r2SCAN meta-GGA predicts that Sr6Ir5O15 [R32, #155] has a mean Sr Bader volume of 16.5 Å3, a mean Ir Bader volume of 13.2 Å3 and a mean O Bader volume of 12.8 Å3. r2SCAN meta-GGA gives SrYb(CN2)Br2 [Cm, #8] a volume of 21.4 Å^3/atom. r2SCAN+rVV10 gives Ta2VS6 [C2/m, #12] a mean Ta Bader volume of 11.8 Å3, a mean V Bader volume of 9.6 Å3 and a mean S Bader volume of 24.5 Å3. HSE06 hybrid DFT gives Cs3MnI5 [I4/mcm, #140] a max. abs. magnetic moment per Mn atom (within atomic spheres) of 4.50 μ_B.